Calculated properties

Ho4OsTe (P21/m) / r²SCAN+rVV10 / shear modulus 29 GPa / Young's modulus 76 GPa
La2Ni4GaSi3 (P-4m2) / r²SCAN / shear modulus 52 GPa / Young's modulus 136 GPa
cubic double perovskite Ba2ScTaO6 / r²SCAN / shear modulus 103 GPa / Young's modulus 255 GPa
CuHgSeCl (Pbam) / r²SCAN / shear modulus 12 GPa / Young's modulus 33 GPa